Crystal & Symmetry & Case & Functional & Remark & E$_{form}$ [eV] \\
\hline
monoclinic C$_3$CoS$_6$Ta$_6$ & C2/m, monoclinic & Va$_{Ta}^{0}$ defect (6-fold site), vs. pure elements, 32 atoms/cell & DFT-r2SCAN & - & 4.74 \\
orthorhombic N$_5$Nb$_7$Ta & Amm2, orthorhombic & Va$_{Nb}^{0}$ defect (site 2 of 4), vs. pure elements, 26 atoms/cell & DFT-r2SCAN & - & 1.96 \\
cubic LaO$_6$OsRa$_2$ & Fm$\bar{3}$m, cubic & Va$_{O}^{0}$ defect, vs. pure elements, 30 atoms/cell & DFT-PBEsol & not the ground state; doubtful: the cell isn't fully relaxed & 4.81 \\
orthorhombic Mo$_2$S$_8$TiW & Pmm2, orthorhombic & Mo$_{i}^{0}$ defect, vs. pure elements, 24 atoms/cell & PET-OMat-S (machine-learned potential) & doubtful: it includes the strain energy of another functional's geometry & 0.14 \\
Mg5Pt3 & P-1 & neutral Mg vacancy (site 2 of 3), 32-atom cell, Pt-rich & DFT-PBEsol & - & 1.17 \\
cubic CuInPdRh & F$\bar{4}$3m, cubic & Rh$_{Cu}^{0}$ defect, vs. pure elements, 32 atoms/cell & MACE-MPA-0 (machine-learned potential) & - & 0.81 \\
Pd3Bi2S2 & I213 & neutral Pd interstitial, 28-atom cell, from the pure elements & DFT-r2SCAN & - & 0.59 \\
orthorhombic Hf$_5$IrNi$_2$ & Fmmm, orthorhombic & B$_{i}^{0}$ defect, vs. pure elements, 32 atoms/cell & DFT-PBEsol & - & 0.25 \\
rhombohedral Si$_{13}$Sn$_3$ & R3m, rhombohedral & Va$_{Sn}^{0}$ defect (site 2 of 3), supercell size: 48 atoms, chemical potential limit: Si-rich & DFT (LDA) & doubtful: it includes the strain energy of another functional's geometry & 3.65 \\
AuSn3 & C2 & neutral Au vacancy (site 3 of 3), 32-atom cell, Sn-rich & DFT-r2SCAN & doubtful: it includes the strain energy of another functional's geometry & 0.83 \\
monoclinic Nb$_3$Ti$_4$ & P2$_1$/m, monoclinic & Va$_{Ti}^{0}$ defect (site 2 of 4), supercell size: 28 atoms, chemical potential limit: Nb-rich & DFT-r2SCAN & - & 1.68 \\
rhombohedral La$_2$PTe & R3m, rhombohedral & Va$_{P}^{0}$ defect, vs. pure elements, 28 atoms/cell & TM & doubtful: it includes the strain energy of another functional's geometry & 4.06 \\
TiAlN2 & I-42d & neutral Ti-on-Al antisite, 32-atom cell, from the pure elements & TPSS & doubtful: it includes the strain energy of another functional's geometry & -0.56 \\
PdCo7Si2Ge2 & Pm & neutral B interstitial, 24-atom cell, from the pure elements & DFT-HSE06 & doubtful: it includes the strain energy of another functional's geometry & 2.22 \\
monoclinic GeHfO$_8$Ti$_2$ & Pm, monoclinic & Va$_{O}^{0}$ defect (site 7 of 8), vs. pure elements, 24 atoms/cell & DFT (LDA) & doubtful: it includes the strain energy of another functional's geometry & 6.47 \\
Ti3NbN & Pm-3m & neutral Nb interstitial, 35-atom cell, from the pure elements & TM & doubtful: it includes the strain energy of another functional's geometry & 5.01 \\